DFT results

[r2SCAN meta-GGA] Al1 Mo1 O7 Pa1 [R3m]: magnetization M = 0.00 Bohr magnetons per atom
[r2SCAN+rVV10] N1 Na5 O4 W1 [Cmc21]: ΔEf = -1.74 eV/atom